Calculated properties

At the LDA level, the (100) surface plane of Ti6CoCu (I4/mmm, #139) (thickness t = 6.3 Å) shows a DOS within ~0.2 eV of EF of 1.431 states/eV per atom.

According to WC, the (0001) surface plane of Sc4Co2Au (R-3m, #166) (thickness t = 14.2 Å) has a DOS within ~0.2 eV of EF of 0.682 states/eV per atom.